Simulation summary

| Formula | Symmetry | System | Method | Remark | Result |
|---|---|---|---|---|---|
| substitutional fluorine impurity (F_O) in amorphous In-Ga-Zn-O of composition In:Ga:Zn = 4:1:1 | - | - | r2SCAN meta-GGA | a learned potential made the glass; not checked against measurements; the sites that gave a value needn't be typical; some of the neutral vacancies are shallow in r2SCAN, and may ionise in a larger cell | standard deviation over sites of the Fermi level, counted upwards from the conduction band minimum, at which the ion takes two electrons and parts into a neutral O vacancy and a distant ion (charge +1) 0.10 eV |
| amorphous In-Ga-Zn oxide (In:Ga:Zn = 2:1:2) | - | Zn atom (bonded to 4 O; 2.40 Å from the defect) at an O vacancy holding two H (charge +2; as one H on metal and a hydroxyl; the missing O was bonded to 3 In and 1 Zn; nearest metals Zn at 1.9 Å, In at 2.1 Å, In at 2.2 Å, Ga at 3.7 Å and In at 3.8 Å) | r2SCAN meta-GGA | such values missed their lab check; a learned potential made the glass; the sign means little, as η is near 1 | nuclear quadrupole coupling constant C_Q of ⁶⁷Zn 4.7 MHz; EFG tensor asymmetry 0.92 |
| As on the Si site at the metastable C54 TiSi₂(001)‖N-terminated wurtzite AlN(000-1) coincidence interface | - | one solute atom per 0.79 nm², matched at 4:9 surface cells, rotated by 0.1°, AlN strained by 2.5% and 1.9%, with a the shortest axis and c the longest | r2SCAN meta-GGA | not checked against measurements; an idealized interface, with no sites tried inside the AlN; the clean interface may be only metastable; a lower, rearranged form isn't counted; may depend strongly on the coverage; the conductor would break within itself first; the fracture surfaces are metastable | ΔEFS of a substitutional solute, bulk TiSi₂ site to TiSi₂ fracture surface (negative if bound) -0.86 eV |
| clean (0001) surface of β-Si₃N₄ | - | C atom (in C12H9Co2O6; bonded to O and Co; C-O 1.14 Å, C-Co 1.77 Å; one of 3 alike) of reacted dicobalt hexacarbonyl tert-butylacetylene (split into C12H9Co2O6 (on N and Si) and H (on N)), coverage 0.67 per nm² | PBEsol ΔSCF on r2SCAN+rVV10 geometries | its lab check passed, but had no case like this; the surface is metastable, as it has a lower form; other products may be lower; less sure, as electrons probably drifted into a level that the hole pulls down | BE(C 1s) relative to E_vac of the surface prior to adsorption (single-line experimental calibration) 292.08 eV |
| amorphous Ga-Zn oxide (Ga:Zn = 1:5) | - | O atom (bonded to 1 Ga and 3 Zn at 1.85 to 2.24 Å), defect-free, quenched sample 3 | r2SCAN with semicore states | such values missed their lab check; a learned potential made the glass | ¹⁷O C_Q 3.46 MHz |
| bond scission of adsorbed CCCH₂CH₂C(O)O that gives CCCH₂CH₂CO* and O* on iridium (100) | - | - | r2SCAN+rVV10//rev-vdW-DF2 | the same calculation in rev-vdW-DF2 missed its lab check | energy barrier for the surface reaction from the adsorbed initial state 0.36 eV |
| monoclinic HfO2 | P21/c | Ta on Hf's site next to interstitial N, charge +1, spin 1/2, about C1 symmetry, nucleus: O with 1 N at 1.34 Å, 1 Ta at 2.03 Å and 2 Hf at 2.53 to 2.73 Å, part of the defect, 1.34 Å from the atom with the most spin | HSE06 hybrid DFT | this charge is never the stable one | isotropic hyperfine parameter a for ¹⁷O -33.3 MHz; uniaxial hyperfine constant b of the oxygen-17 nucleus (A∥ = a + 2b) -62.6 MHz; ¹⁷O quadrupole coupling constant -8.66 MHz; asymmetry parameter of the electric-field-gradient (EFG) tensor 0.48; integrated spin magnetization in the atom's Voronoi volume 0.339 electrons; atomic s spin population ρs (PAW sphere) 0.006 electrons |
| tetragonal SrTiO₃(001) with TiO₂ termination, initially bare, after uptake of 2.5 HCl/nm² | - | removal of one surface atom as H2O(g), 1.21 nm² cell | rev-vdW-DF2//r2SCAN+rVV10 | not checked against measurements; an upper bound | energy required for removal at the least strongly held site found, any ligands being taken from the surface 1.39 eV |
| α-cristobalite SiO₂(101) with 4.9 NH₂ per 100 Å² | - | etch step (*O)3Si(NH2) + HF(g) + H2O(g) → (*O)2SiF(NH2) + *OH + H2O(g) (HF breaking the Si-O back bond, with H2O as the proton's relay), 1.63 nm² cell | HSE06-D3(BJ)//r2SCAN+rVV10 with a CCSD(T) cluster correction | not checked against measurements; the surface is metastable, as it has a lower form | co-adsorption energy of the two reactant molecules (negative if bound) -1.15 eV; ΔE (separated reactants → separated products) 0.54 eV; reaction energy from separated reactants to adsorbed products -0.05 eV |
| the reaction TaH3(cyclo[CCHCHCHCH])(Cp)* → TaH3(Cp)* + cyclo[CCHCHCHCH]* on N-terminated ε-TaN(10-11) | - | - | rev-vdW-DF2 | this method missed its lab check; an adsorbate's ring lies on the surface, and has nearly left its metal; the saddle has no imaginary mode on a rigid slab; the barrier may be too low, as DFT didn't follow the whole path | energy barrier for the surface reaction from the adsorbed initial state 1.31 eV |
| barium-doped tetragonal Hf₀.₇₅Zr₀.₂₅O₂ (space group P42/nmc) with Ba on 6.25% of its cation sites and compensating vacancies on 3.12% of its O sites | - | stress-free, one quasi-random Hf23Zr7Ba2O62 cell | r2SCAN meta-GGA | the same calculation in r2SCAN+rVV10 missed its lab check; the tetragonal cell is distorted, and is tetragonal only on average | energy referenced to the polar Pca21 structure 3.3 meV per formula unit |
| molybdenum | Im-3m, no. 229 | Os_Mo at a ⟨100⟩-type edge dislocation, Burgers vector ⟨100⟩, line along ⟨011⟩, glide plane (011), one defect per 8.9 Å of line | r2SCAN on PBEsol geometries | this method missed its lab check in other metals | defect–dislocation binding energy, positive for attraction 1.13 eV |
| amorphous In-Ga-Zn-O (In:Ga:Zn = 3:2:1) | - | Ga atom (neighbours O at 1.82, 1.86 and 2.00 Å; nearest metal Zn at 2.55 Å; 1.9 Å from the defect) with the most spin in its sphere at an O vacancy holding one H (charge 0; as H on metal; the missing O was bonded to 1 In, 1 Ga and 2 Zn; nearest metals Zn at 1.9 Å, Ga at 1.9 Å, Zn at 2.4 Å, In at 2.4 Å and Ga at 2.6 Å) | LAK on r2SCAN geometries | not checked against measurements; a learned potential made the glass; the isotropic part lacks core polarization; this form is never the stable one in HSE06 | ⁶⁹Ga isotropic HFC constant 1956 MHz; principal hyperfine parameter Aii(⁶⁹Ga), smallest by absolute value 1871 MHz; principal value of A(⁶⁹Ga) with the second-largest magnitude 1875 MHz; ⁶⁹Ga HFC tensor principal value of greatest magnitude 2122 MHz |
| ZnTe (space group F-43m) doped with Li to 1.1×10²¹ cm⁻³ (6.25% substitution of Zn) | - | periodic array of neutral dopants, at the undoped r2SCAN+rVV10 lattice, no spin-orbit coupling | r2SCAN meta-GGA | not checked against measurements | E_VBM − EF of the pure host at equal hole concentration with a homogeneous compensating background charge 0.250 eV |
| bare ZrN(100) | - | ordered monolayer of the amine C4H11N (R-NH2 → RNH2*, R = butyl), 3.82 molecules per nm², 2 per cell | optB88-vdW on rev-vdW-DF2 geometries | not checked against measurements; noisy by about 0.05 eV | substrate work function before coating 2.70 eV |
| polar Pca2_1 HfO₂(111) slab between the (0001) faces of two ruthenium electrodes shorted together | - | 6 cation planes thick, hcp Ru strained to fit the film, abrupt single-domain model, polarization counted from cubic fluorite, with 1/2 O removed and 1/2 N added for each outermost cation at its top interface, polarized away from the top interface | r2SCAN+rVV10 | not checked against measurements | P⊥ (E = 0, mid-film structure, vs. cubic fluorite) 34.7 μC/cm²; electric displacement D at the film center 35.7 μC/cm²; perpendicular strain ε⊥ at the centre of the film, measured from bulk with the same in-plane lattice 0.0 %; mean out-of-plane polar shift between the cation and anion sublattices in the bulk 0.17 angstrom |
| C_N-doped cubic BN (F-43m) at 6.25% N-site occupancy (5.3×10^21 cm^-3) | - | periodic array of neutral dopants, at the undoped r2SCAN lattice, no spin-orbit coupling | LAK on r2SCAN geometries | not checked against measurements | free-hole density normalized to the dopant density (p/N_dop) 1 |
| amorphous InGaZnO₄ quenched at 270 K/ps | - | O atom (of a hydroxyl; neighbours In at 2.15 Å (which has 5 O), Zn at 2.30 Å (5 O), In at 2.42 Å (5 O); H at 0.974 Å; 0.97 Å from the defect) at interstitial H (charge +1; as a hydroxyl; nearest metals Zn at 2.6 Å, In at 2.6 Å, In at 2.7 Å, Zn at 2.9 Å and Ga at 3.2 Å) | HSE06 on r2SCAN geometries | such values missed their lab check; a learned potential made the glass; includes a lasting rearrangement of the glass; the sign means little, as η is near 1 | ¹⁷O C_Q 5.73 MHz; EFG tensor asymmetry 0.97 |
| the gas-phase protolysis GaFI2 + HI → GaI3 + HF | - | - | r2SCAN-D4//ωB97X-D3(BJ) | - | enthalpy change from reactants to products at 298 K -36.1 kJ mol⁻¹ |
| O vacancy near the interface between amorphous Al₂O₃ and bixbyite In₂O₃(001), Al₂O₃ on top | - | 4.0 Å into the amorphous Al2O3 from interface 1, at a site bonded to 3 Al | HISS | one site in one model; one charge is only metastable; includes a wider rearrangement of the stack; not converged with the cell's size; a lower structure may be missing; the same calculation in HSE06 missed its lab check | (+2/+1) charge-transition level measured from the valence-band top of bixbyite In₂O₃ 4.87 eV; (+2/0) charge-transition level measured from the valence-band top of bixbyite In₂O₃ 4.31 eV |
| diamond(110):H | - | reaction CH3(g) + H* → CH4(g) (abstraction by a radical) at a surface C atom, 1.07 nm² cell | transition-state theory on rev-vdW-DF2//r2SCAN+rVV10 | r2SCAN+rVV10 missed its lab check on barriers | lg(r/s⁻¹) per free surface site, gas → TS, 1 Torr, 700 °C 3.3; lg(r/s⁻¹) per free surface site, gas → TS, 1 Torr, 900 °C 3.5; lg(r/s⁻¹) per free surface site, gas → TS, 1 Torr, 1100 °C 3.7 |
| ZrO₂(-111) (monoclinic, clean surface) | - | F atom (bonded to Xe, and to Zr of the surface) of intact adsorbed XeF2, coverage 0.75 per nm² | HSE06 ΔSCF on r2SCAN+rVV10 geometries | its lab check passed, but had no case like this; at best metastable, as a reacted form is lower; less sure, as electrons probably drifted into a level that the hole pulls down | BE(F 1s) relative to E_vac of the surface prior to adsorption (single-line experimental calibration) 690.46 eV |
| GaN with SiO₂ films on its polar faces | - | Ga atom (bonded to 3 N at 1.90 to 1.91 Å and 1 S at 2.25 Å; bonded to the added S; 1.5 Å into the GaN from the interface at the N face (000-1) of GaN) at an N dangling bond (backed by three Ga) with S in place of the N (charge 0; 0.4 Å into the GaN from the interface at the N face (000-1) of GaN) in a stack | HSE06 ΔSCF | atoms' shifts narrowly missed their lab check; one small model of the interface | Ga 2p binding energy minus its average over interior sites of the GaN without the defect 0.05 eV |
| single quintuple layer of In₂Se₂Te in the α-In₂Se₃ type with Se-In-Se-In-Te atomic sheets from the bottom | - | relaxed from a polar start, fourfold metal below and sixfold above | r2SCAN+rVV10 | not checked against measurements; rough, as the gap is nearly or fully closed; another form is lower than the polar one | calculated electronic band gap 0.14 eV |